Task: estimate the r²SCAN result for a 2D slab of SnHf2S6 (C2/m, No. 12) (1 layer).
Answer: electron affinity 5.45 eV

Task: estimate the r²SCAN result for the (100) Zn2CdS2Se surface (I-4m2, No. 119) (7.9 Å film).
Answer: ionization potential 6.09 eV